DFT results

self-trapped holes (a peroxide at charge +2) in amorphous InGaZnO4 of low density (4.75 g/cm³), Fermi level at the conduction band minimum, against the perfect film / r²SCAN (remark: a learned potential made the glass; not checked against measurements, and a related check on crystals missed) / standard deviation over sites at the top of the valence band of the formation energy (charge +2) 0.20 eV